DFT results

formula & symmetry & method & computed onset above band gap [eV] & onset of direct absorption at 10 per μm [eV] & efficiency of an ideal solar cell 0.5 μm thick by direct absorption [%] \\
\hline
MgV$_4$O$_4$(PO$_4$)$_4$ & #2 & r²SCAN+U shifted to the HSE06 gap & 0.02 & 1.77 & 26.7 \\